Simulation summary

Formula	Space group	System	Functional	Calculated band-gap energy [eV]	experiment
4H-ZnS	P63mc	+1.6% biaxial strain in the (0001) plane, other dimensions held	HSE03	3.1	unstrained ZnS (4H, P63mc): band gap 3.85 eV
PtOSe	No. 156	at the lattice parameters of PtOTe	DFT-PBEsol	0.0	-
MgAl2Se4	-	2D sheet	DFT-r2SCAN	2.0	-
Ir2GeSi	No. 11	-	DFT-r2SCAN	0.0	-